{"formula": "VTeSe4", "sg": "C2/m", "xc": "HSE06+D3(BJ)", "DOS within ~0.2 eV of EF [states/eV per atom]": 0.182, "spin polarization ratio near the Fermi energy [%]": 79.18, "highest spin moment of any atom [μ_B]": 1.764}
{"formula": "intermetallic SrLa5Au6(010) surface", "sg": "Cmmm", "case": "7.9 Å thin film", "xc": "HISS", "DOS within ~0.2 eV of EF [states/eV per atom]": 0.700}